1. C (Fd-3m), Co on C's site, charge -1, spin 1, about C3v symmetry, nucleus: Co with 4 C at 1.76 Å, part of the defect and with the most spin: hybrid DFT (HSE06) (remark: transition-metal guests' couplings missed their lab check; the orbital term is left out, and may be large) ⁵⁹Co principal hyperfine coupling constant (smallest in magnitude) 67.4 MHz, ⁵⁹Co HFC principal value Aii of intermediate magnitude 67.4 MHz, cobalt-59 hyperfine interaction tensor eigenvalue of greatest magnitude -273 MHz, ⁵⁹Co isotropic HFC constant (core-electron contribution) -125 MHz